We ran rVV10 on a neutral Se vacancy (next to 2 Mn and 1 Sn) in MnSnSe4 (space group C2/m) (36-atom cell) and found that its density of states within about 0.4 eV of the Fermi level is 0.388 states/eV per atom, its spin polarisation near the Fermi level is 1.72 %, its net spin moment of the cell is 17.27 μB and its largest spin moment on one atom is 3.221 μB.

We ran r2SCAN+SOC on the (1 0 0) facet of Ag4Au3Sn2 (space group C2/m) (thickness t = 8.9 Å) (remark: doubtful) and found that its density of states within about 0.2 eV of the Fermi level is 0.291 states/eV per atom.

We ran PBEsol+DMFT on Al_Co (11-fold site) in Co2CuGe2 (space group P2/c) (1-in-12 replacement) and found that its largest lasting moment of a d shell in the paramagnet is 0.227 μB and its largest instantaneous moment of a d shell is 1.386 μB.

We ran OFR2 on a freestanding sheet of ordered In0.5Al0.5Cl3 (space group C2) (4 monolayers) and found that its ionization energy is 7.8 eV.